Within r²SCAN molecular dynamics, one impact of a neutral 25 eV Ar atom on tetragonal α-cristobalite SiO2(101) with single silanols (4.9 per square nanometre) and 2.5 added HCl per square nanometre (incident along the normal, on a line that passes 1.64 Å from O 0.3 Å below the top and 1.97 Å from H at the top, slab at 0 K, at the moment of the greatest force on the projectile) (remark: the total energy wasn't well conserved; one trajectory, not a mean) is found to have a kinetic energy of the projectile of 3.74 eV.
Interstitial Cl in ZrSiO4 in I41/amd was studied in DD-RSH-CAM (remark: a lower state may be missing; a further charge may be stable; the carriers may be the host's own; a charge may not be stable; this method missed its lab check), where its highest stable charge equals 5 e.
gaseous SiCl2(NCMe) (name: (acetonitrile)dichlorosilicon) was studied in binary-encounter-Bethe (BEB) theory on G0W0 levels//ωB97X-D3(BJ) (remark: this method missed its lab check), where its peak total electron-impact ionization cross section equals 17.6 Å².
Within DFT (r2SCAN), the C_Ge–Si_Ge center in diamond-cubic Ge (at the measured lattice, charge 0, C3v symmetry, local vibrational mode: the highest of 4, mainly a stretch of Si-C) is found to have a harmonic wavenumber of 575 cm-1, a harmonic wavenumber (64-site cell, one k-point) of 587 cm-1, a harmonic wavenumber (¹³C in place of ¹²C at the defect's C) of 557 cm-1 and a harmonic wavenumber (³⁰Si in place of ²⁸Si at the defect's Si) of 573 cm-1.
Within RPBE, interstitial C at the coincidence interface of tetragonal MoSi2(110) with O-terminated α-quartz SiO2(0001) (Γ = 1/1.59 atoms/nm², 9:7 interface supercell, twisted by 19°, SiO2 lattice strained 4.4% and 4%) (remark: not checked against measurements; an idealized interface, with no sites tried inside the SiO2; the partner has distorted) is found to have a segregation energy from an interstitial site in bulk MoSi2 (negative if bound) (most stable site) of -4.12 eV.
(001) cleavage through a layer of interstitial B in MoSi2 in I4/mmm, #139 (C11b-type structure, B coverage 2.44 nm⁻² (1 per 4 in-plane primitive cells), neutral supercell, cut across a 1.33 Å interplanar gap, both faces Si-terminated) was studied in DFT (r2SCAN) (remark: not checked against measurements), where its change in the rigid work of separation per B atom (from the pure crystal's) equals -1.87 eV, its peak traction (in rigid separation) equals 32.2 GPa and its relative change in the peak traction (from the pure crystal's) equals -8.9 %.
Zr diffusion via vacancies in HfN in Fm-3m, #225 (on the Hf sublattice, in a pair with one Hf vacancy) was studied in RPBE on r²SCAN geometries (remark: not checked against measurements), where its solute-vacancy binding energy (positive if they attract) equals -0.01 eV.
An O atom (bonded to 3 In; 3.36 Å from the defect) at interstitial H (charge -1; as H on metal; nearest metals In at 1.9 Å, In at 2.0 Å, In at 2.8 Å, In at 3.3 Å and In at 3.6 Å) in In2O3 (amorphous) was studied in HSE06 on r²SCAN geometries (remark: such values missed their lab check; a learned potential made the glass; usually not the lowest form at this charge), where its quadrupole coupling C_Q of ¹⁷O equals 6.10 MHz.
The N_O–Sc_Hf center in HfO2 in Pca21, #29 (charge +3, spin 1/2, on the O site with 3 Hf at a mean 2.10 Å, about C1 symmetry, nucleus: Hf with 6 O at 2.04 to 2.23 Å and 1 N at 2.30 Å, 2.3 Å from the atom with the most spin) was studied in hybrid DFT (HSE06) (remark: the electron may be partly the host's own; the isotropic part lacks core polarization), where its isotropic ¹⁷⁷Hf hyperfine coupling a equals -8.30 MHz and its axial ¹⁷⁷Hf hyperfine coupling b (A∥ = a + 2b) equals 0.85 MHz.
An O atom (neighbours Zn at 1.94 Å (which has 4 O), Zn at 1.95 Å (4 O), Zn at 2.01 Å (4 O), In at 2.11 Å (6 O)) in non-crystalline InGaZnO4 formed by cooling at 3 kelvin per picosecond (sample 7, generated by quenching, no defect introduced, smeared by 1 eV, energy axis anchored to the peak position measured for ZnO) was studied in LAK with a full core hole on r²SCAN geometries (remark: not checked against measurements; a learned potential made the glass), where its peak cross-section of the O K-edge absorption (1st of 2 peaks) equals 1.29 Mb and its peak cross-section of the O K-edge absorption (2nd of 2 peaks) equals 0.74 Mb.
Within DFT (r2SCAN), a Zn atom (neighbours O at 1.94, 1.96 and 2.01 Å; H at 1.78 Å; nearest metal In at 2.86 Å; 1.78 Å from the defect) at an O vacancy with one H 3.4 Å away (charge 0; as H on metal; the missing O was bonded to 1 In, 2 Ga and 1 Zn; the metals nearest to the vacant site are In at 1.8 Å, Zn at 2.0 Å, Ga at 2.5 Å, Ga at 3.2 Å and Ga at 3.3 Å) in amorphous InGaZnO_x (In/Ga/Zn molar ratio 1/2/1) (remark: a learned potential made the glass; this form is never the stable one in HSE06) is found to have a net s spin on the atom (in its PAW sphere) of 0.005 electrons, a net p spin on the atom (in its PAW sphere) of 0.022 electrons and a net d spin on the atom (in its PAW sphere) of 0.023 electrons.
Within HSE06 ΔSCF on r²SCAN geometries, an In atom (with a share of the trapped electrons; neighbours O at 2.10, 2.18, 2.21 and 2.39 Å; nearest metal In at 2.92 Å; 1.88 Å from the defect) at an O vacancy (charge 0; the missing O was bonded to 4 In; nearest metals In at 1.9 Å, In at 2.2 Å, In at 2.3 Å, In at 2.7 Å and In at 3.9 Å) in amorphous InGaZnO_x (In/Ga/Zn molar ratio 4/1/1) (remark: not checked against measurements; a learned potential made the glass) is found to have a core-level In 3d binding-energy shift (relative to its element's mean in the defect-free film) of -0.30 eV.
Within HSE06 ΔSCF on r²SCAN geometries, the Ge_Al–Y_Al center in 2H-AlN (charge +1, atom: Y with 5 N at 2.14 to 2.90 Å, part of the defect) (remark: such values missed their lab check, which had only other elements) is found to have a core-level Y 3d binding-energy shift (relative to Y on Al's site at charge 0) of 0.58 eV.
Within HISS, the point defect Os_Ti in tetragonal SrTiO3 (spin-polarized, total moment 3 μB at charge state +1 and 2 μB at charge state 0) (remark: depends on the cell's size; may include a distortion of the host itself; such barriers missed their lab check, and real ones can be far lower) is found to have a Marcus capture barrier (electron capture at charge +1) of 0.00 eV, a classical capture barrier from the configuration-coordinate curves (hole capture at charge 0) of 1.19 eV and a Marcus capture barrier (hole capture at charge 0) of 1.10 eV.
Within LDA on r²SCAN+rVV10 geometries, the Pt(111)/w-Al0.67Sc0.33N(0001)/Pt(111) capacitor in short circuit (8 cation planes thick, ordered alloy with zigzag chains of the rarer cation, fcc Pt strained to fit the film, abrupt single-domain model, polarized from bottom to top, with one added N atom in the layer of cation plane 2 from the bottom, one per 55 Å², neutral cell) (remark: not checked against measurements) is found to have a formation energy of the added N (relative to N2 at 0 K, uncorrected) of 2.11 eV.
Within HSE06 on r²SCAN geometries, a Ga atom (bonded to 4 O; 3.84 Å from the defect) at interstitial H (charge -1; as H on metal; nearest metals Zn at 1.6 Å, Zn at 2.2 Å, Zn at 2.4 Å, Zn at 2.8 Å and Ga at 2.8 Å) in a-GaZnO (Ga:Zn = 1:1) (remark: such values missed their lab check; a learned potential made the glass; usually not the lowest form at this charge; includes a lasting rearrangement of the glass) is found to have a quadrupole coupling C_Q of ⁷¹Ga of -11.0 MHz.
one additional Cl atom incorporated in an amorphous Ti42C17N41 matrix (zero-point energy omitted, average of the model structures) was studied in RPBE on rescaled r²SCAN geometries (remark: not checked against measurements; a site's energy may be too low, if the glass itself settled; a most stable site has a host atom moved to another place, and a lower one may have been missed; a learned potential made the glass), where its solution energy at the most stable site (per atom, from Cl2 gas) equals -0.85 eV.
Within r²SCAN + T-matrix and Boltzmann transport, the point defect Cd_Si in β-Si3N4 (charge state -2, free-carrier scattering neglected, defect concentration 1 × 10²⁰ cm⁻³, directionally averaged) (remark: this method missed its lab check on dopants that give free carriers; this method makes the pure crystal's conductivity far too high) is found to have a lattice thermal conductivity at 300 K (with only the defect's mass change) of 89.0 W/(m K).
Within r²SCAN+rVV10, PH3 on a suspended single layer of MoSe2 (molecularly adsorbed at 0.66 per nm²) (remark: not checked against measurements) is found to have an adsorption energy (negative if bound) of -0.18 eV.
The reaction Sn* + 4 F* + 4 CF3COOH(g) → Sn vacancy + Sn(CF3COO)4(g) + 4 HF(g) at a top Sn atom (originally bonded to 6 F) on SnF4(001) facet (1.65 nm² slab cell) was studied in rev-vdW-DF2//r²SCAN+rVV10 (remark: r2SCAN+rVV10 missed its lab check on which materials etch), where its overall reaction energy per atom removed equals 3.10 eV.
Within HSE06 on r²SCAN geometries, a Zn atom (bonded to 4 O at 1.94 to 2.09 Å) in amorphous In-Ga-Zn oxide (In:Ga:Zn = 2:1:3) (defect-free, quenched sample 6) (remark: such values missed their lab check; a learned potential made the glass) is found to have a quadrupole coupling C_Q of ⁶⁷Zn of -12.9 MHz.
the gas-phase formation of MoH4 and SiH3Cl from MoH3Cl and SiH4 via ligand exchange was studied in transition-state theory with Eckart tunneling on PW6B95-D3(BJ)//ωB97X-D3(BJ) (remark: not checked against measurements), where its log10 of the rate constant in cm³ molecule⁻¹ s⁻¹ (100 °C, high-pressure limit) equals -21.9, its log10 of the rate constant in cm³ molecule⁻¹ s⁻¹ (200 °C, high-pressure limit) equals -19.9, its log10 of the rate constant in cm³ molecule⁻¹ s⁻¹ (300 °C, high-pressure limit) equals -18.5 and its log10 of the rate constant in cm³ molecule⁻¹ s⁻¹ (400 °C, high-pressure limit) equals -17.6.
H2O2* → OOH* + H* on Rh(111) already carrying 9.9 × 10¹⁴ CO/cm² (slab cell with a surface area of 1.01 nm²) was studied in RPBE//rev-vdW-DF2 (remark: the clean surface's value is doubtful), where its energy of the transition state less that on the clean surface, both relative to the gas equals 0.95 eV.
Within ωB97M-V/SMD//B3LYP-D4 with no outer waters, the [Cd(C2O4)2(H2O)2]²⁻ dianion in the aqueous phase (distorted octahedral, singlet, ligand bound by 4 carboxyl O; ligand, in any protonation state: oxalate) is found to have a HOMO energy of -9.389 eV, a LUMO energy (may be a diffuse state) of 0.677 eV, a continuum solvation energy of -890.4 kJ/mol and a dipole moment (about the center of mass) of 21.65 D.
Within harmonic transition-state theory on r²SCAN+rVV10//rev-vdW-DF2, the reaction Ru(CH2CHCH2)2(cod)* → Ru(CH2CHCH2)(CH2CCH2)(cod)* + H* on Ru(0001) precovered with 10.1 H per nm² (1.59 nm² cell, cod: 1,5-cyclooctadiene) (remark: the same calculation in rev-vdW-DF2 missed its lab check on clean surfaces' barriers; the search may have missed a lower arrangement of the layer; any barrier to entering the layer is left out; may be too fast, as any rise to the separated fragments isn't counted) is found to have a log10 of the reaction probability per collision from the gas (300 °C, if the layer doesn't block it) of 0.0.
Si-doped In2O3 (Ia-3, 4.8×10²⁰ cm⁻³, 1.56% of In sites substituted) (periodically repeated neutral dopants, site with 6 O neighbors and point symmetry -3, r2SCAN lattice constants of the pristine host, no SOC) was studied in TASK on r²SCAN geometries (remark: not checked against measurements; another form is close in energy, and other methods may prefer it), where its shift of the valence band edge on doping (aligned at the host's cores) equals 0.009 eV, its spectral weight kept by the valence band edge equals 92 %, its share of the valence band edge on Si equals 0.0 %, its shift of the conduction band edge on doping (aligned at the host's cores) equals -0.055 eV, its spectral weight kept by the conduction band edge equals 99 % and its share of the conduction band edge on Si equals 0.5 %.
Within hybrid DFT (HSE06), Nb on Al's site in Al2SbAs in P-4m2 (an ordered alloy, with the pure elements as reservoirs) (remark: a hybrid suits this metal reservoir poorly; not checked against measurements) is found to have a formation energy with Fermi level in mid gap of 2.03 eV, a most stable charge with Fermi level in mid gap of 0.00 e, a formation energy with Fermi level at valence band top (charge +1) of 1.73 eV and a formation energy with Fermi level at valence band top (charge 0) of 2.03 eV.
Within ωB97X-D3(BJ), the gas-phase abstraction Rh(C2H4)2(acac) + F → Rh(CH3C(O)CHC(CH2)O)(C2H4)2 + HF (acac: acetylacetonate) is found to have a Hirshfeld charge on the Rh in the first product of 0.36 e, a F-H distance (new bond in the second product) of 0.93 Å, a F-H Mayer bond order (new bond in the second product) of 0.97 and a Hirshfeld charge on the F in the second product of -0.22 e.
Within r²SCAN+rVV10, polar orthorhombic (Pca21) Hf0.5Zr0.5O2 (Hf16Zr16O64 SQS supercell, one configuration, matched to the polar phase's (011) plane at +1% biaxial strain, own lowest-energy orientation) is found to have an effective coordination number of Hf of 6.7, a mean bond length of Hf of 2.139 Å, an effective coordination number of Zr of 6.7, a mean bond length of Zr of 2.151 Å, an effective coordination number of O of 3.4 and a mean bond length of O of 2.144 Å.
The Si_La–Zr_La center in hexagonal La2O3 (q = +2, point group C1, approximately Cs) was studied in DFT (r2SCAN), where its mean distance from Si to 4 O neighbours (for the defect's Si) equals 1.658 Å and its net spin moment equals 0 μB.
The etch step SF4(g) → F (on 1 Cu) + SF3 (on 1 O), with the surface's Cu-Cu, Cu-Cu, Cu-Cu, Cu-Cu and Cu-Cu formed, and Cu-Cu, Cu-Cu, Cu-Cu, Cu-Cu and Cu-Cu parted (SF4 breaking its S-F bond) on bare Cu2O(111) (1.24 nm² cell) was studied in r²SCAN+rVV10 (remark: the reference surface relaxed to a lower form; the surface is metastable, as it has a lower form), where its highest occupied level of the slab (before the step, relative to vacuum) equals -5.04 eV, its lowest unoccupied level of the slab (before the step, relative to vacuum) equals -4.19 eV and its change in the cell's outward dipole (with the products adsorbed, from the surface before the step) equals -0.14 e Å.
Within harmonic transition-state theory on optB88-vdW//rev-vdW-DF2, the reaction Al(CH3)3* → Al(CH3)2* + CH3* on Al/Co-terminated CoAl(110) precovered with 6.6 Cl per nm² (slab cell with a surface area of 0.91 nm²) (remark: the same calculation in rev-vdW-DF2 missed its lab check on clean surfaces' barriers; the saddle has no imaginary mode on a rigid slab; the layer rearranges into a higher form than its reference, and a lower one may exist; DFT didn't follow the whole path) is found to have a log10 of the forward rate constant in s⁻¹ (200 °C) of 5.5, a log10 of the forward rate constant in s⁻¹ (300 °C) of 6.4, a log10 of the forward rate constant in s⁻¹ (400 °C) of 7.0 and a log10 of the backward rate constant in s⁻¹ (300 °C, per site at unit coverages) of 4.0.